r²SCAN run on BaZnW2Te6 (space group P-1, triclinic) finished: net magnetic moment μ = 0.00 Bohr magnetons per atom
r2SCAN+U run on MgNi2GeO5 (space group Imma, orthorhombic) finished: net magnetic moment μ = 0.11 Bohr magnetons per atom